Calculated properties

With DFT-PBEsol, we obtain for Ti2PbSnO6 in P4mm, tetragonal an E_form of -2.37 eV per atom. With PET-OMat-S (machine-learned potential), we obtain for VTaSi2Sb2 in P4mm, tetragonal an E_form of -0.28 eV per atom. Calculations on Zn2MnBa2P2O2 in I4/mmm, tetragonal with DFT-r2SCAN yield an E_form of -1.56 eV per atom. With DFT-r2SCAN, we obtain for CaAsN in P21/m an E_form of -0.80 eV per atom. Calculations on CuMn2Ge in P4/mmm, tetragonal with DFT-HSE06 (remark: doubtful: it relaxed to a cell whose proportions differ from the given one's by over 8%) yield an E_form of -0.10 eV per atom. With DFT-PBEsol, we obtain for Cu3SrSi2 in P6/mmm, hexagonal an E_form of -0.21 eV per atom. With RPA@r²SCAN, we obtain for CaPtAs in P-6m2 an E_form of -1.02 eV per atom. With DFT (LDA), we obtain for AuNiHf2 in P4mm, tetragonal (remark: doubtful: it includes the strain energy of another functional's geometry) an E_form of -0.43 eV per atom. Calculations on AuFr4Br3 in Cmmm, orthorhombic with DFT-HSE06 yield an E_form of -1.46 eV per atom. Calculations on Al4PdSi in I4_1/amd, tetragonal with BLYP (remark: doubtful: it includes the strain energy of another functional's geometry) yield an E_form of -0.35 eV per atom. With MS0, we obtain for CuAuSrSi2 in I-4m2, tetragonal an E_form of -0.37 eV per atom. Calculations on CdAlAsSe in R3m with MS2 (remark: doubtful: it includes the strain energy of another functional's geometry) yield an E_form of -0.57 eV per atom. With optB88-vdW, we obtain for Rb4HIBr2 in P2/m, monoclinic an E_form of -1.65 eV per atom. Calculations on BaGe2 in R-3m, rhombohedral with DFT-HSE06 (remark: doubtful: it includes the strain energy of another functional's geometry) yield an E_form of -0.45 eV per atom. Calculations on Fe3SnGe2 in P6/mmm, hexagonal with DFT-PBEsol yield an E_form of -0.15 eV per atom. With DFT-PBEsol, we obtain for GaZnNiLa in R3m, rhombohedral an E_form of -0.43 eV per atom. With rev-vdW-DF2, we obtain for Ga2PdLaSi in I4mm, tetragonal an E_form of -0.73 eV per atom. With DFT-r2SCAN, we obtain for Pb4Sb2O in I4/mmm, tetragonal an E_form of -0.29 eV per atom. With vdW-DF, we obtain for WTaHf2S4Se4 in C2/m, monoclinic (remark: doubtful: it includes the strain energy of another functional's geometry) an E_form of -1.08 eV per atom. Calculations on Ru6WTi in P4/mmm, tetragonal with DFT (LDA) (remark: doubtful: it includes the strain energy of another functional's geometry) yield an E_form of -0.11 eV per atom. Calculations on Tl2Au2I3Br5 in P1, triclinic with DFT-r2SCAN (remark: doubtful: it includes the strain energy of another functional's geometry) yield an E_form of -0.57 eV per atom. With DFT (LDA), we obtain for GaPtZr4 in I422, tetragonal an E_form of -0.64 eV per atom. With PET-OMAD-S (machine-learned potential), we obtain for Ru5Mo3 in P-6m2, hexagonal an E_form of 0.05 eV per atom. Calculations on Cu2InPSe4 in I-42m, tetragonal with r²SCAN+D4+SOC yield an E_form of -0.17 eV per atom. Calculations on ScZrTaO6 in P42nm with DFT (LDA) (remark: doubtful: it includes the strain energy of another functional's geometry) yield an E_form of -3.62 eV per atom. With DFT-HSE06, we obtain for Na2GeBr2Cl2 in Cmmm, orthorhombic an E_form of -1.37 eV per atom. Calculations on Al2TaW in Cmmm, orthorhombic with DFT-HSE06 yield an E_form of -0.07 eV per atom. Calculations on PbSiS2Se2 in C2, monoclinic with PET-OMat-S (machine-learned potential) yield an E_form of -0.29 eV per atom. With DFT (LDA), we obtain for AlAg4 in Cmmm, orthorhombic (remark: doubtful: it includes the strain energy of another functional's geometry) an E_form of 0.07 eV per atom. With DFT-r2SCAN, we obtain for InIr2W in P4/mmm, tetragonal an E_form of -0.24 eV per atom. With DFT (LDA), we obtain for Mg4TaNbN6 in C2 an E_form of -1.56 eV per atom. Calculations on W2RuAg in Cmmm with SOGGA11 yield an E_form of 0.44 eV per atom.